Calculations on zirconium at the lanthanum position paired with interstitial oxygen in hexagonal La2O3 (charge 0, spin 1/2, about Cs symmetry, nucleus: La with 7 O at 2.37 to 2.72 Å, 2.42 Å from the atom with the most spin) with HSE06 (remark: this charge is never the stable one; the isotropic part lacks core polarization) yield a ¹³⁹La Fermi contact hyperfine coupling of 61.6 MHz and a b(¹³⁹La) (A∥ = a_iso + 2b) of 21.0 MHz.